Formula & Symmetry & System & Method & Remark & Result \\
\hline
NiAu$_3$ & P4/mmm & - & DFT (LDA) & doubtful: the average over energy may be far from the value at the Fermi level itself, and can even change the other way & electronic DOS in a window of about ±0.4 eV centered on the Fermi energy 0.984 states/eV per atom \\
double perovskite Sr$_2$LuNbO$_6$(010) slab & - & 8.7 Å slab & HISS & - & ionization potential (IP) 7.06 eV \\